Calculated properties

tetragonal TiRhNi2 (space group I4/mmm) by r2SCAN -> lowest optical phonon at the zone centre (negative if imaginary) 164.7 cm⁻¹
Cd2Ga2O5 (space group R3m), on the lattice of Cd2In2O5 by MACE-MPA-0 (machine-learned potential) -> lowest optical phonon at the zone centre (negative if imaginary) -170.6 cm⁻¹
SrIrZn2 (space group R3m), -3% biaxial strain in the (0001) plane by PBEsol -> lowest optical phonon at the zone centre (negative if imaginary) 55.88 cm⁻¹
tetragonal Ni2Cu2InSn (space group I4mm) by r2SCAN -> lowest optical phonon at the zone centre (negative if imaginary) 90.73 cm⁻¹
rhombohedral Ir2NiAu2 (space group R-3m), on the lattice of Ir2Cu2Ni by r2SCAN -> lowest optical phonon at the zone centre (negative if imaginary) 71.46 cm⁻¹
HgBe3S3Se (space group R3m) by r2SCAN -> lowest optical phonon at the zone centre (negative if imaginary) 35.79 cm⁻¹, mean electronic relative permittivity 5.934, long-wavelength refractive index (mean over directions) 2.436
Pb2STe (space group Pmn21) by rVV10 -> lowest optical phonon at the zone centre (negative if imaginary) 23.38 cm⁻¹
monoclinic ZrTaS4 (space group Cm) by rVV10 -> lowest optical phonon at the zone centre (negative if imaginary) 60.55 cm⁻¹
LuAgO (space group P4/nmm) by SevenNet-l3i5 (machine-learned potential) -> lowest optical phonon at the zone centre (negative if imaginary) 41.34 cm⁻¹
Al2In2PAsSb2 (space group Cm) by MACE-MPA-0 (machine-learned potential) -> lowest optical phonon at the zone centre (negative if imaginary) 42.10 cm⁻¹
MgSc2O4 (space group Cmce) by SevenNet-0 (machine-learned potential) -> lowest optical phonon at the zone centre (negative if imaginary) -178.4 cm⁻¹
rhombohedral Ga2AlBAs4 (space group R3m) by r2SCAN -> lowest optical phonon at the zone centre (negative if imaginary) 56.19 cm⁻¹, mean lattice thermal conductivity at 300 K 20.58 W/(m K), lattice thermal conductivity across the c axis at 300 K 22.19 W/(m K), mean lattice thermal conductivity at 300 K with a single isotope of each element 20.94 W/(m K)
gamma-TiAl, -1% uniaxial strain along [001] by PBEsol -> lowest optical phonon at the zone centre (negative if imaginary) 276.8 cm⁻¹
trigonal Cd2ZrN2 (space group P-3m1) by PET-OMAD-S (machine-learned potential) -> lowest optical phonon at the zone centre (negative if imaginary) 25.72 cm⁻¹
cubic CdRh2Al (space group Fm-3m), on the lattice of CdRh2In by HISS -> lowest optical phonon at the zone centre (negative if imaginary) 154.7 cm⁻¹
hexagonal Ca2PtAuP2 (space group P-6m2), +4.5% biaxial strain in the (001) plane, other dimensions held by PBEsol -> lowest optical phonon at the zone centre (negative if imaginary) 40.11 cm⁻¹